DFT results

Compound; Symmetry; System; Functional; E_surf [J/m^2]
In3PSb2(010) slab; Cm, No. 8; d_slab = 20.1 Å; DFT (PBEsol); 0.48